Simulation summary

formula & space group & case & functional & remark & result \\
\hline
Ca2Pd2Au3 & C2/m & (110) surface, 12.0 Å film & DFT-LDA & doubtful: it includes the strain energy of another functional's geometry & surface energy γ 1.5 J/m2 \\
ZnHgC$_4$N$_4$Se$_4$ & #1 & neutral $\mathrm{Se_{i}}$, 28-atom cell & HSE06 hybrid DFT & - & maximum atomic displacement in the host lattice 1.149 Å \\
Sb4SSeTe4 & - & neutral vacancy on the tellurium sublattice (site 1 of 4) in a sheet, 20-atom simulation cell & DFT-LDA & doubtful & EA 4.5 eV \\
Cd$_3$Zn$_3$B$_2$P$_2$O$_{14}$ & #1 & - & DFT (PBEsol) & - & ΔE$_f$ -1.9 eV per atom \\
Al$_2$MgO$_4$ & #63 & $\mathrm{S_{O}}$ (next to 2 Al and 2 Mg), 1 in 40 & PBE0 & - & theoretical largest eigenvalue gap in the neighborhood of the Fermi level 6.270 eV; theoretical energy of the lowest unoccupied state relative to the highest occupied state 6.270 eV \\
Hg$_2$SSe & #156 & neutral $\mathrm{Va_{Hg}}$ (next to 1 S and 3 Se), 36-atom cell, from the pure elements & r2SCAN meta-GGA & - & defect formation energy 2.1 eV \\
Ni$_5$Mo & #189 & (10$\bar{1}$0) slab, 3.8 Å film & DFT (PBEsol) & - & near-Fermi-level density of states (DOS, window half-width ≈ 0.2 eV) 1.861 states/eV per atom \\
Ni$_5$Pd$_4$ & #139 & neutral $\mathrm{Va_{Ni}}$ (next to 8 Ni and 4 Pd), 27-atom cell & r2SCAN meta-GGA & doubtful & net μ$_{spin}$ per cell 16.1 μB \\
Zn$_4$Zr$_3$Se & #140 & $\mathrm{Fe_{Zn}}$, 1 in 16 & r2SCAN meta-GGA & doubtful & net μ$_{spin}$ per cell 1.3 μB \\
NbSnS3Se & Ima2 & - & DFT (PBEsol) & - & near-Fermi-level density of states (DOS, window half-width ≈ 0.4 eV) 0.388 states/eV per atom \\
Pb3CdSSe3 & Cm & (010) surface, 4.2 Å film & r2SCAN meta-GGA & - & EA 3.0 eV \\
Ga$_4$Au$_3$PdY$_2$ & #21 & $\mathrm{Pb_{Ga}}$ (site 2 of 3), 1 in 12 & r2SCAN meta-GGA & - & ΔE$_{sub}$ 1.1 eV \\